First-principles data

We ran r2SCAN+rVV10 on the reaction Ru(tmm)(CO)3 → Ru(tmm)(CO)2* + CO* (Ru(tmm)(CO)3 = tricarbonyl(trimethylenemethane)ruthenium) at a full inhibitor layer of pyridine (bound by pyridine → C5H4N* + ½ H2; 4.2 per nm²) on bare platinum(111) (1.67 nm² supercell) (remark: an unconfirmed saddle) and found that its Bader charge of the reacting Pt atom at the transition state is 0.09 e, its Bader charge of the reacting Ru atom at the transition state is 0.87 e and its Bader charge of the reacting C atom at the transition state is 1.13 e.